CdSn₅S₆ in Pm ((010) biaxial strain, ε = -1.5%) was studied in rVV10, where its average electron effective mass equals 0.39 m₀.
orthorhombic LaTaO₄ ((001) biaxial strain, ε = -2.4%) was studied in PBE (remark: doubtful), where its average electron effective mass equals 1.32 m₀.
Within LDA, K₂ZrO₃ in Pnma (sheared by +6.75% between the [001] and [010] axes) is found to have an average electron effective mass of 0.52 m₀.
BiSbO4 in P21/c was studied in PBEsol, where its average electron effective mass equals 0.50 m₀.
Within PBEsol, PdSeO₄ in C2/c (sheared by +3.6% between the [100] and [010] axes) (remark: doubtful) is found to have an average electron effective mass of 2.68 m₀.
Within MS2, Sc₂AlBN₄ in Pm is found to have an average electron effective mass of 0.49 m₀.
Within r²SCAN, TiSiC₂ in Cm ((001) biaxial strain, ε = -0.8%) (remark: doubtful) is found to have an average electron effective mass of 0.58 m₀.
Hf₂TiVO₈ in Cm was studied in PBE (remark: doubtful), where its average electron effective mass equals 6.41 m₀.